With DFT-PBEsol, we obtain for Mo5ZrN6 in #12 a D(E) averaged from about 0.4 eV below to about 0.4 eV above E_F of 0.396 states/eV per atom.
Calculations on lanthanum monogermanide in #63 with DFT-r2SCAN yield a D(E) averaged from about 0.4 eV below to about 0.4 eV above E_F of 0.754 states/eV per atom.